SiO₂ (amorphous), reaction Si-O + CH3OH → Si-OCH3 + H-O of one molecule with one Si-O bond, unreacted molecule beside one Si–O bond (1.63 Å, chosen for a low saddle-point energy), Si under attack 4-fold coordinated by O, leaving O 2-fold by Si at 125° to the bond
functional: r2SCAN+rVV10
remark: a learned potential made the glass
Si(attacked)–O(leaving) distance: 1.70 Å
Si(attacked)–O(molecule) distance: 1.90 Å
distance between the attacking molecule's oxygen and the transferring hydrogen: 0.97 Å
internuclear distance r from the migrating H to the leaving-group O: 2.02 Å